rearranged form of amorphous HfO2 with F, then modified (added HF: 1.7 per nm²), recoil ejection of HfF from the surface, 12.23 eV recoil of HfF as a whole along the outward surface normal, 4 Hf-F and 1 Hf-O bonds to the surface, Hf 1.84 Å below the highest atom, 1.19 nm² cell, 0 K, single trajectory, departing fragment = kicked atoms plus any ligands still attached, minus any atoms that broke away / r2SCAN molecular dynamics (remark: may be off, as the trajectory didn't conserve energy well; a learned potential made the glass) / rise of the departing fragment at 191.8 fs: 3.51 Å / rise of the departing fragment at 250.3 fs: 4.00 Å / rise of the departing fragment at 305.8 fs: 4.50 Å / rise of the departing fragment at 368.8 fs: 5.01 Å